Simulation summary

r²SCAN gives Bi$_{3}$AsO$_{6}$ (#15) (remark: with most of the surface rearranged) an equilibrium morphology flatness of 1.18. HSE06 gives NaSiAsTe (#29) a calculated energy band gap of 2.1 eV.